| Compound | System | Method | Remark | Result |
|---|---|---|---|---|
| cassiterite (SnO2) | silver-for-tin substitution, total magnetization (μB): 0 for q = +1, 1 for q = 0 | DD-r²SCAN | - | ΔQ in the one-dimensional configuration coordinate diagram (+1/0) 1.56 amu^½ Å; peak atomic displacement for the +1/0 charge-state pair 0.17 angstrom |
| interstitial O near the interface of amorphous Al2O3 on amorphous InGaZn4O7 | 4.3 Å into the amorphous InGaZn4O7 from interface 1, bonded to 1 Ga + 1 In + 2 Zn at charge 0, bonded to 2 Al + 1 In + 1 Zn at charge -2 | HSE | one site in one model; the glass itself may hold the carrier; includes a wider rearrangement of the stack; the defect moves or rebonds away from this site; not converged with the cell's size; its depth differs with its charge; this method missed its lab check; includes rebonding | ΔQ = (Σ mi ΔR_i²)^½ between charge states 0 and -2 26.4 amu^½ Å |